{"formula": "monoclinic zirconium(IV) oxide", "sg": "P2_1/c, No. 14", "case": "H(i)-F(O), 0 charge state, on the oxygen site with 3 zirconium neighbors between 2.05 and 2.16 Å", "xc": "r²SCAN", "Zr Bader charge (one atom, 1.8 Å from the defect center) [e]": 2.60, "O Bader charge (one atom, 2.4 Å from the defect center) [e]": -1.36, "Zr Bader charge (one atom, 2.5 Å from the defect center) [e]": 2.66, "O Bader charge (one atom, 2.5 Å from the defect center) [e]": -1.29, "Zr Bader charge (one atom, 2.6 Å from the defect center) [e]": 2.67, "O Bader charge (one atom, 2.7 Å from the defect center) [e]": -1.30}